Calculated properties

compound; theory; remark; result
cubic GaSb(100)/cubic InP(100) heterojunction, coincidence cell 2; HSE06; this method missed its lab check; conduction offset (film less substrate) 0.32 eV
PbI₂ monolayer/Au(111); r2SCAN+rVV10; -; "unrelaxed work of separation 0.395 J/m²; spacing 3.08 Å; work function of the contact 5.188 eV; change of vacuum level on adding the sheet -0.789 eV"